First-principles data

r2SCAN+rVV10 run on As6 Ce2 Hf1 Sr3 (space group C2/m) finished: occupation n_5d per Ce atom = 2.3, occupation n_4f per Ce atom = 1.0, VBM-referenced center of mass of the occupied Ce 4f partial DOS = -0.63 eV, occupation n_5d per Hf atom = 2.7, occupation n_4s per As atom = 1.6, VBM-referenced center of mass of the occupied As 4s partial DOS = -9.63 eV
r2SCAN+rVV10 run on Mg(H2PO4)2·2H2O (space group P21/c) finished: shear elastic modulus = 29.7 GPa, E = 74.7 GPa, transverse contraction ratio = 0.26, volumetric mass density = 2.31 g/cm^3, bulk modulus (K) = 47.8 GPa, universal elastic anisotropy index = 0.65
r2SCAN+rVV10 run on Se1 Te1 Zn2 (space group I-42d) finished: average Bader volume per Zn atom = 15.6 Å3, average Bader volume per Te atom = 38.2 Å3, average Bader volume per Se atom = 31.1 Å3
r2SCAN run on Li1 Mn1 Sb1 (space group P4/nmm) finished: Mn quadrupolar coupling constant C_Q (absolute value) = 9.13 MHz, highest zero-field quadrupole resonance frequency of the Mn nuclei = 2.74 MHz, zz component of the Sb electric-field-gradient tensor in its principal axis system = -1.99 ×10²¹ V/m², quadrupole asymmetry parameter for antimony = 0.00, Sb quadrupolar coupling constant C_Q (absolute value) = 26.2 MHz, highest zero-field quadrupole resonance frequency of the Sb nuclei = 7.85 MHz